Cr2Ga (I4/mmm) was studied in PET-OMat-S (machine-learned potential), where its wavenumber of the lowest-lying optical phonon at the Brillouin zone centre (negative if imaginary) equals 197.9 1/cm.
HgBa<sub>2</sub>Te<sub>2</sub>F<sub>2</sub> (#115) was studied in SevenNet-0 (machine-learned potential), where its elastic constant C<sub>44</sub> equals 13.79 GPa, its ν<sub>H</sub> equals 0.335, its aggregate compressional wave velocity V<sub>P</sub> equals 2.792 km/s, its speed of sound (shear waves, polycrystal) equals 1.391 km/s and its Debye temperature Θ<sub>D</sub> from the average sound velocity equals 150.4 K.
Within LDA+U, Y<sub>2</sub>PSb (#123) is found to have a density of states within about 0.2 eV of the Fermi energy of 0.115 states/eV per atom.
MnCuYGe<sub>2</sub> (#119) (ε_[110] = +1.5%, uniaxial) was studied in DFT-LDA, where its density of states within about 0.2 eV of the Fermi energy equals 0.589 states/eV per atom, its spin polarisation in the vicinity of the Fermi level equals -14.10 %, its largest on-site spin moment equals 2.523 μ_B, its strain energy equals 1.495 meV atom⁻¹ and its uniaxial stress (tension positive) equals 2.022 GPa.
Within GGA-PBEsol, GeB2ZrS3O3 (P1) is found to have an electron effective mass of 1.66 m₀.
AlB2-type HfB2 (P6/mmm) (+1.5% uniaxial strain along [11-20]) was studied in r²SCAN, where its density of states within about 0.2 eV of the Fermi energy equals 0.092 states/eV per atom, its strain energy equals 3.987 meV atom⁻¹ and its uniaxial stress (tension positive) equals 8.465 GPa.
Within GGA-PBEsol, Sn<sub>5</sub>Ge<sub>4</sub>C<sub>3</sub> (#8) is found to have a volume per atom of 20 Å3/atom.
IrSrNaH<sub>6</sub> (#156) was studied in DSH+SOC, where its calculated direct band gap equals 5.334 eV.
Pt<sub>4</sub>SrO<sub>8</sub> (#166) was studied in r²SCAN (remark: without LO-TO splitting), where its maximum zone-center phonon frequency (no LO-TO splitting) equals 543 1/cm.
MgBeSe<sub>2</sub> (#115) was studied in MACE-MPA-0 (machine-learned potential), where its volume per atom equals 22 Å3/atom.
Within r²SCAN, SnCu<sub>2</sub>Sb (#166) is found to have a density of states within about 0.2 eV of the Fermi energy of 0.438 states/eV per atom, an average Fermi velocity of 10.59 10⁵ m/s, an elastic constant C<sub>11</sub> of 109.9 GPa, an elastic constant C<sub>12</sub> of 54.45 GPa, an elastic constant C<sub>13</sub> of 76.12 GPa and an elastic constant C<sub>33</sub> of 78.05 GPa.
Within HSE, BiCd<sub>4</sub> (#164) is found to have a wavenumber of the lowest-lying optical phonon at the Brillouin zone centre (negative if imaginary) of 13.15 1/cm.